First-principles data

According to r2SCAN+rVV10 with HSE06 band edges, La2Zr2O7(110) (Fd-3m) covered by Si3Ge(112) (P-4m2) [diamond structure (110)] has a valence band offset of Si3Ge with respect to La2Zr2O7 of 3.43 eV and a conduction band offset of Si3Ge with respect to La2Zr2O7 of -1.29 eV.
At the r2SCAN+rVV10 level, a film of ScPO4(110) (I4_1/amd) on BaSnO3(100) (Pm-3m) shows a work of separation of 0.949 J m⁻², a minimum atom–atom distance between film and substrate of 2.02 Å and a dipole-induced potential shift at the interface of 1.53 eV.
At the r2SCAN+rVV10 with HSE06 band edges level, a TaB(010) (Cmcm) contact on ZrGeTe4(010) (Cmc2_1) (remark: this method failed a lab check: a barrier's change between two metals on one substrate) shows a ΦBn of 0.243 eV and a ΦBp of 0.396 eV.
At the r2SCAN+rVV10 with HSE06 band edges level, ScAlN2(100) (Pmc2_1) [wurtzite (11-20)] covered by LaBO3(011) (Pnma), coincidence cell 2 shows a valence band offset of LaBO3 with respect to ScAlN2 of -3.29 eV and a conduction band offset of LaBO3 with respect to ScAlN2 of -0.767 eV.
According to a dielectric-dependent hybrid+SOC, Ba0.5Ca0.5HfO3/LaScO3 on LaScO3(001) has a valence band offset of Ba0.5Ca0.5HfO3 with respect to LaScO3 of -0.515 eV, a calculated bandgap of Ba0.5Ca0.5HfO3 of 6.01 eV and a calculated bandgap of LaScO3 of 6.17 eV.
According to r2SCAN+rVV10 with HSE06 band edges, SrSe(100) (Fm-3m) covered by LiBr(100) (Fm-3m) has a valence band offset of LiBr with respect to SrSe of -1.98 eV and a conduction band offset of LiBr with respect to SrSe of 1.22 eV.
According to r2SCAN+rVV10 with HSE06 band edges, the single-layer GeS/ZrN(100) interface (remark: the sheet didn't stay whole; this method failed a lab check: a barrier's change between two contacts, against spectra) has a ΦBn of 0.365 eV and a ΦBp of 2.03 eV.
At the r2SCAN+rVV10 level, a film of MnTe(0001) (P6_3/mmc) on GaAs(111)B (F-43m) shows a work of separation of 0.536 J m⁻², a minimum atom–atom distance between film and substrate of 2.59 Å and a dipole-induced potential shift at the interface of -0.168 eV.
At the r2SCAN+rVV10 level, LaOCl/PbI2 bilayer shows an adhesion energy of 8.93 meV Å⁻², a d_int of 3.50 Å and an interface dipole (ID) of -0.0115 eV.
According to r2SCAN+rVV10 with HSE06 band edges, the single-layer GeS/Td-WTe2 interface (remark: this method failed a lab check: a barrier's change between two contacts, against spectra) has a ΦBn of 1.58 eV and a ΦBp of 0.824 eV.
At the r2SCAN+rVV10 level, a film of Cu(100) (Fm-3m) on PtAl(100) (P2_13) shows a work of separation of 3.11 J m⁻², a minimum atom–atom distance between film and substrate of 2.43 Å and a ΔΦ (Cu relative to PtAl) of 0.154 eV.
According to HSE06 with r2SCAN's spin-orbit shift, WSeS/HfNBr bilayer has a calculated bandgap of HfNBr of 2.97 eV and a calculated bandgap of WSeS of 1.90 eV.
At the r2SCAN+rVV10 with HSE06 band edges level, Rb2PtS2(001) (Immm) covered by NaAlF4(010) (Cmcm) shows a valence band offset of NaAlF4 with respect to Rb2PtS2 of -6.70 eV and a conduction band offset of NaAlF4 with respect to Rb2PtS2 of 0.183 eV.
According to r2SCAN+rVV10, a film of Si3Ge(210) (P-4m2) [diamond structure (310)] on ThSiO4(110) (I4_1/amd) has a work of separation of 0.947 J m⁻², a minimum atom–atom distance between film and substrate of 1.74 Å and a dipole-induced potential shift at the interface of 0.692 eV.
According to r2SCAN+rVV10, Fm-3m Co(100) on Pbca ZnAs(100) has a minimum atom–atom distance between film and substrate of 2.32 Å and a dipole-induced potential shift at the interface of -0.234 eV.
According to r2SCAN+rVV10 with HSE06 band edges, BN(0001) (P6_3/mmc) covered by MgF2(110) (P4_2/mnm) has a valence band offset of MgF2 with respect to BN of -4.90 eV and a conduction band offset of MgF2 with respect to BN of -0.788 eV.
According to r2SCAN+rVV10, a film of Ag(100) (Fm-3m) on KH(100) (Fm-3m), coincidence cell 2 (remark: this method failed a lab check: work of separation) has a work of separation of 0.508 J m⁻².
At the r2SCAN+rVV10 level, P63/mmc BN(0001) on R-3 ZnPtF6(12-32) shows a work of separation of 0.232 J m⁻², a minimum atom–atom distance between film and substrate of 2.55 Å and a dipole-induced potential shift at the interface of -0.760 eV.
According to r2SCAN+rVV10 with HSE06 band edges, Ar(100) (Fm-3m) covered by Sb2Se3(100) (Pnma) has a valence band offset of Sb2Se3 with respect to Ar of 5.58 eV and a conduction band offset of Sb2Se3 with respect to Ar of -3.49 eV.
At the r2SCAN+rVV10 level, a film of YZn(110) (Pm-3m) on GaAs(110) (F-43m) shows a minimum atom–atom distance between film and substrate of 2.58 Å and a dipole-induced potential shift at the interface of -0.629 eV.
According to r2SCAN+rVV10 with HSE06 band edges, WSeTe/CdI2 bilayer (remark: this method failed a lab check: barrier for holes) has a valence band offset of CdI2 with respect to WSeTe of -2.01 eV.
At the r2SCAN+rVV10 with HSE06 band edges level, Al2O3(01-12) (R-3c) covered by HgI2(001) (P4_2/nmc) shows a valence band offset of HgI2 with respect to Al2O3 of 1.75 eV and a conduction band offset of HgI2 with respect to Al2O3 of -4.68 eV.
At the r2SCAN+rVV10 with HSE06 band edges level, GaF3(01-12) (R-3c) covered by Sr3SiO(010) (Pnma), coincidence cell 2 shows a valence band offset of Sr3SiO with respect to GaF3 of 6.55 eV and a conduction band offset of Sr3SiO with respect to GaF3 of -0.530 eV.
According to r2SCAN with hybrid band edges, the 4H-SiC–amorphous Ba0.7La0.3O1.15 interface (remark: a learned potential made the glass; this method failed a lab check: barrier for electrons) has a conduction band offset of Ba0.7La0.3O1.15 with respect to 4H-SiC of -0.491 eV.